Compound	Symmetry	Case	Theory	Remark	Result
orthorhombic ordered CdS0.6Te0.4	Imm2, orthorhombic	-	r2SCAN+D3(BJ)-ATM	-	hole effective mass (harmonic mean over directions) 0.457 m_0
V2Ru	Cmcm	-	MACE-MPA-0 (machine-learned potential)	-	lowest ω_opt(Γ) (< 0 if imaginary) 124.0 cm-1
monoclinic barium tin phosphide (Ba2SnP2)	P2_1/c, monoclinic	-	rMS-RPBEl	doubtful: it includes the strain energy of another functional's geometry	formation energy from the elements -0.87 eV/atom
hexagonal CaYRh4Sn2 intermetallic	P-6m2, hexagonal	(11-20) facet, film thickness 8.9 Å	hybrid DFT (HSE06)	-	theoretical band gap 0.00 eV
monoclinic SnSTe	C2, monoclinic	neutral sulfur vacancy defect (VS) (site 2 of 2), 24-atom simulation cell, with respect to the elemental phases	PET-OMAD-S (machine-learned potential)	-	formation energy 0.74 eV
orthorhombic TaIr intermetallic	Pmma, orthorhombic	(001) facet, film thickness 9.6 Å	hybrid DFT (HSE06)	-	theoretical band gap 0.00 eV
NiSiSe	-	slab model of the (100) surface, roughly 8 Å in thickness, outermost Se sites occupied by S	optB88-vdW	doubtful: the gap is so narrow that the bands may be crossed or inverted	theoretical band gap 0.08 eV
MgScNi intermetallic	-	slab model of the (001) surface, slab thickness of about 8 Å, indexed in the ordered cell, Mg atoms nearest the surface replaced with In	DFT (PBEsol)	-	density of states N(E) averaged over approximately EF ± 0.2 eV 0.642 states/eV per atom
orthorhombic YIrZn intermetallic	Cmcm, orthorhombic	platinum-for-iridium substitution (PtIr), 1 out of 12	r2SCAN+rVV10	-	density of states N(E) averaged over approximately EF ± 0.4 eV 0.452 states/eV per atom
Sc4SiPS2	I-4m2	(100) surface, 10.5 Å film	DFT (r2SCAN)	-	workfunction 3.64 eV
inverse Heusler Fe2CoSi (110)	F-43m, cubic	film thickness 3.9 Å	PBEsol+DMFT	-	maximum PM-phase persistent d-shell moment 2.430 μB; largest instantaneous d-shell magnetic moment 2.686 μB
trigonal silver iridium fluoride (Ag2IrF6)	P-31m, trigonal	-	DFT (r2SCAN)	-	unit-cell parameter a 5.572 angstrom; c 4.919 angstrom
trigonal CaAu6Ga2 intermetallic	P-31m, trigonal	neutral gallium interstitial (Ga_i), 27-atom simulation cell	DFT (PBEsol)	-	density of states N(E) averaged over approximately EF ± 0.4 eV 0.319 states/eV per atom
rhombohedral ScMnNi3Cu3 intermetallic	R3, rhombohedral	-	DFT (r2SCAN)	-	cell volume per atom 12.8 Å³ per atom
monoclinic Pb3SSeTe	P2_1/m, monoclinic	-	r2SCAN+rVV10	doubtful: it includes the strain energy of another functional's geometry	formation energy from the elements -0.53 eV/atom
hexagonal Sc2ZnAl3 intermetallic	P6_3/mmc, hexagonal	copper-for-zinc substitution (CuZn), 1 out of 6	SG4	doubtful: it includes the strain energy of another functional's geometry	substitution energy E_sub -0.10 eV
RaMg2S3	Immm	(010) surface, 5.2 Å film	HISS	-	EA 2.04 eV
cubic CoAgAl2 intermetallic	Fm-3m, cubic	(110) facet, film thickness 4.2 Å	TASK	-	density of states N(E) averaged over approximately EF ± 0.2 eV 0.668 states/eV per atom
orthorhombic palladium nickel telluride (PdNiTe)	Pnma, orthorhombic	(010) facet, film thickness 7.5 Å	hybrid DFT (HSE06)	doubtful: it includes the strain energy of another functional's geometry	surface energy γ 0.88 J m-2
orthorhombic Ca8PdAu5Zn2 intermetallic	Fmm2, orthorhombic	-	DFT (r2SCAN)	-	average distance d_avg from Pd to the 2 nearest atoms 2.797 angstrom
tetragonal Ag7Cu3 intermetallic	P4/mmm, tetragonal	(110) facet, film thickness 6.0 Å	optB88-vdW	doubtful	density of states N(E) averaged over approximately EF ± 0.2 eV 0.251 states/eV per atom
tetragonal FrCsKNbO4	I-4, tetragonal	-	vdW-DF-cx	doubtful	hole effective mass (harmonic mean over directions) 4.661 m_0
LaCo2BP	I4mm	Y substituting for La, 1 in 5	DFT (LDA)	-	density of states N(E) averaged over approximately EF ± 0.4 eV 0.613 states/eV per atom
hexagonal tin tungsten molybdenum sulfide (SnW2MoS8)	P-6m2, hexagonal	-	rVV10	-	density of states N(E) averaged over approximately EF ± 0.4 eV 0.088 states/eV per atom